DFT results

a-Te0.46Ge0.27Ga0.14Si0.13
functional: r2SCAN+rVV10
remark: a learned potential made the glass; this method failed its lab check; its conductivities tend to be low
AF thermal conductivity at 100 K: 0.143 W m-1 K-1
AF thermal conductivity at 150 K: 0.151 W m-1 K-1
AF thermal conductivity at 200 K: 0.154 W m-1 K-1
AF thermal conductivity at 250 K: 0.156 W m-1 K-1
AF thermal conductivity at 400 K: 0.158 W m-1 K-1
AF thermal conductivity at 500 K: 0.158 W m-1 K-1

amorphous Nb50La27Al23 oxide
functional: r2SCAN+rVV10
remark: a learned potential made the glass
density: 4.90 g/cm3

a-O-Ti (33.3 at.% Ti, balance O), zinc substituting for titanium
functional: HSE06 hybrid DFT
remark: this method failed its lab check; a learned potential made the glass
std. dev. of the 0/-1 charge transition level (above VBM, over sites): 0.32 eV
std. dev. of the -1/-2 charge transition level (above VBM, over sites): 0.18 eV
std. dev. of the 0/-2 charge transition level (above VBM, over sites): 0.17 eV

a-Si0.7Zn0.24Al0.06O1.73
functional: r2SCAN+rVV10
remark: a learned potential made the glass
Cahill-Pohl minimum thermal conductivity at 300 K: 0.92 W m-1 K-1
Cahill minimum lattice thermal conductivity κ_min at high temperature: 1.0 W m-1 K-1
longitudinal sound velocity vl: 5.04 km/s
transverse speed of sound: 2.92 km/s